[LDA] Y8SiSe3S4 (space group R-3m), neutral interstitial yttrium (Y_i), 32-atom cell, from the pure elements (remark: doubtful: it includes the strain energy of another functional's geometry): formation energy E_f = 4.14 eV